First-principles data

ωB97X-D3(BJ) predicts that gaseous TaF4(NH2)⁻ (doublet, anion of: amidotetrafluorotantalum) has a maximum bond angle θ(F-Ta-N) of 113 °.